Task: estimate the r²SCAN+rVV10 result for H2O adsorbed on a full inhibitor layer of methoxytrimethylsilane (bound by SiMe3(OMe) + H* → SiC3H9* + CH4O; 2.5 per nm²) on amorphous HfO2 with 6.7 OH/nm² (1.19 nm² periodic slab model) (remark: this method missed its lab check on layers' densities and losses; one patch of a glass that a learned potential made).
Answer: ΔE_ads for the molecularly adsorbed state (negative = stable) -1.02 eV

Task: estimate the r²SCAN+rVV10 result for bis(cyclopentadienyl)ruthenium adsorbed on a full inhibitor layer of butanal (bound by butanal → C4H8O*; 0.9 per nm²) on amorphous Si3N4 surface with 4.3 NH2 nm⁻² and 4.3 NH nm⁻² (1.16 nm² periodic slab model) (remark: not checked against measurements; one patch of a glass that a learned potential made; the slab has a lower form).
Answer: ΔE_ads for the molecularly adsorbed state (negative = stable) -0.92 eV